Fe2Ge8As3P5 (P1, no. 1)
functional: r2SCAN+rVV10
50th-percentile optical transition energy: 3.516 eV

YScIr6B (F-43m, no. 216)
functional: r2SCAN+rVV10
remark: doubtful: it includes the strain energy of another functional's geometry
heat of formation: -0.76 eV atom⁻¹

FePtNi2 (I4/mmm, no. 139), neutral antisite iron on the nickel sublattice (FeNi), 32-atom cell, μ_i = μ_i(pure element)
functional: DFT (PBEsol)
E_f: 0.02 eV

MAX-phase Ti2GaC, titanium-site silver (AgTi), 1 in every 16 substituted
functional: HSE06 hybrid DFT
remark: doubtful: it includes the strain energy of another functional's geometry
substitution energy E_sub: 4.48 eV

Sc6Zn2CS (C2/m, no. 12)
functional: DFT (PBEsol)
bulk modulus B_0: 83 GPa

NaLiCuAs (Ama2, no. 40)
functional: SOGGA
Debye temperature derived from elastic moduli: 289.2 K

L12 Ni3Ge (111), 6.1 Å thin film
functional: SevenNet-l3i5 (machine-learned potential)
surface energy σ: 1.48 J m-2

Mg2LaZn2, thin (100)-oriented layer, with a thickness of about 9 Å, orientation given in the ordered crystal's own axes
functional: DFT-LDA
density of states within about 0.2 eV of the Fermi energy: 0.839 states/eV per atom

Rb4CdP2 (R-3m, no. 166), phosphorus-site silicon (SiP), 1 in every 8 substituted
functional: MACE-MPA-0 (machine-learned potential)
substitution energy E_sub: 1.67 eV

Ge3O4 (Pbam), (010) surface, 12.5 Å film
functional: r2SCAN+rVV10
ionization potential: 5.95 eV

LiI (110) (Fm-3m, no. 225), 10.5 Å thin film
functional: HSE06 hybrid DFT
EA: 1.87 eV
lab value: LiI (Fm-3m): electron affinity = 1.4 eV

LaAu2Zn2 (100) (I4/mmm, no. 139), 4.1 Å thin film
functional: HSE06 hybrid DFT
remark: doubtful: it includes the strain energy of another functional's geometry
surface energy σ: 1.05 J m-2

Hf6FeIn2 (P-62m)
functional: r2SCAN meta-GGA
density of states within about 0.4 eV of the Fermi energy: 0.959 states/eV per atom

BaMgO2 (001) (Pnma, no. 62), 12.0 Å thin film
functional: r2SCAN meta-GGA
surface energy σ: 0.91 J m-2

Ga3AsSb2 (Pmm2)
functional: HSE06 hybrid DFT
theoretical widest gap in the density of states around E_F: 0.607 eV
theoretical energy gap between occupied and unoccupied states: 0.607 eV

Cs3NaS2 (P-4m2, no. 115)
functional: r2SCAN meta-GGA
average volume per atom: 40.9 Å³/atom